Calculated properties

Calculations on RuCoNiAl3 (No. 99) (-1% biaxial strain in the (110) plane) with hybrid DFT (HSE06) yield a computed Eg of 0.00 eV. With DFT (r2SCAN), we obtain for RaInO6I (No. 149) an average volume per atom of 16.8 Å^3/atom. With hybrid DFT (HSE06), we obtain for BiAlO3 (No. 38) an enthalpy of formation of -2.08 eV atom⁻¹. Calculations on LuNbAl4 (No. 216) with optB88-vdW yield a lowest zone-centre optic mode frequency (negative when imaginary) of 123.0 cm⁻¹. Calculations on LiHfRhGe (No. 216) with DFT (PBEsol) yield a static k value of 26.8. Calculations on ordered AgInTe0.5Se1.5 (No. 5) with evGW0@r2SCAN yield a computed minimum direct band gap of 0.747 eV. With MACE-MPA-0 (machine-learned potential), we obtain for Ga2B2As3Sb (R3m) a lowest zone-centre optic mode frequency (negative when imaginary) of 50.53 cm⁻¹. Calculations on RbClF (I4/mmm) (on the lattice of CsClF) with DFT (r2SCAN) yield a ⟨dNN⟩ of 2.442 Å and a mean bond length between the Rb site and its 5 nearest neighbours of 2.971 Å.